Calculated properties

DFT (r2SCAN) predicts that α-aluminum oxide has an on-site spring constant k_min of oxygen in the most compliant direction of 12.8 eV/Å², an on-site force constant of O along the intermediate principal axis of 19.9 eV/Å² and a maximum principal value of the onsite force-constant tensor Φii of the oxygen atom of 25.5 eV/Å². DFT (r2SCAN) gives O incorporated on the C sublattice (OC) in 4H-silicon carbide (4H, C(h) site, q = +2) an on-site spring constant k_min of oxygen in the most compliant direction of 8.2 eV/Å², an on-site force constant of O along the intermediate principal axis of 8.5 eV/Å² and a maximum principal value of the onsite force-constant tensor Φii of the oxygen atom of 8.5 eV/Å².